At the r2SCAN meta-GGA level, K2HfTeO6 in Fm-3m shows a ΔEf of -2.31 eV/atom.
According to r2SCAN meta-GGA, NaMg2Hf2C in P-3m1 has a ΔEf of -0.34 eV/atom.
At the r2SCAN+rVV10 level, BaPd in Cmcm shows a ΔEf of -0.56 eV/atom.
According to r2SCAN+rVV10, Sr3In2O5Br2 in I4/mmm has a ΔEf of -2.43 eV/atom.
At the r2SCAN meta-GGA level, layered perovskite K2SrTa2O7 shows a ΔEf of -3.01 eV/atom.
Experiment gives MgTl (Pm-3m) a formation enthalpy of -12 kcal/mol (298 K). According to r2SCAN meta-GGA, MgTl in R-3m (treated as non-magnetic) has a ΔEf of 0.01 eV/atom.
At the vdW-DF3-opt2 level, La2GeI2 in R-3m shows a ΔEf of -1.30 eV/atom.
At the r2SCAN meta-GGA level, Ca(PF6)2 in R-3 shows a ΔEf of -3.09 eV/atom.